DFT results

[HSE06 hybrid DFT] monoclinic Ca2Au3Sn2 (C2/m), neutral missing Ca atom (VCa) (next to 7 Au, 1 Ca and 6 Sn), 42-atom cell: density of states within about 0.4 eV of the Fermi level = 0.310 states/eV per atom
[HSE06 hybrid DFT] tetragonal Ni2AuCu (I-4m2), (100) surface, 5.5 Å film: density of states within about 0.2 eV of the Fermi level = 0.278 states/eV per atom, largest spin moment on one atom = 1.021 μB
[r2SCAN+rVV10+SOC] rhombohedral Sr3BiO6 (R-3), neutral Sr-on-Bi antisite defect (SrBi) (site 2 of 2), 40-atom cell, from the pure elements: defect formation energy = 2.70 eV
[HISS] hexagonal Zr3Ir2PdAl3 (P-62m): density of states within about 0.2 eV of the Fermi level = 0.314 states/eV per atom